{"formula": "hexagonal Sb2Te", "sg": "P-3m1", "case": "dilute In dopant", "xc": "r2SCAN+rVV10", "remark": "it replaces Sb", "heat of solution at saturation [eV]": 0.09, "change of volume [Å³ per solute atom]": -6.5}
{"formula": "α-beryllium diiodide", "sg": "Ibam", "case": "point defect Al_Be", "xc": "r2SCAN+rVV10 with HSE06 band edges", "zero phonon line (hole capture at charge 0) [eV]": 2.93, "relaxation energy (hole capture at charge 0) [eV]": 1.04, "mean phonon energy (hole capture at charge 0) [meV]": 18, "lower bound on the Huang Rhys factor (hole capture at charge 0)": 57.5, "classical barrier to nonradiative capture (hole capture at charge 0) [eV]": 0.86, "emission peak if radiative (hole capture at charge 0) [eV]": 1.89}
{"formula": "monoclinic hafnium(IV) oxide", "case": "S_O-Ca_Hf pair", "xc": "PBE0", "remark": "Ca_Hf–S_O(+4) may not be converged", "transition level above valence band (+4/+2) [eV]": 1.79}
{"formula": "tetragonal BeCu2SiTe4", "sg": "I-42m", "case": "point defect Be_Si, defect formation energy minimized over growth conditions", "xc": "r2SCAN+rVV10 with HSE06 band edges", "remark": "further charges may be stable", "formation energy with Fermi level at valence band top (charge -1) [eV]": 1.10, "formation energy with Fermi level at valence band top (charge -2) [eV]": 1.24}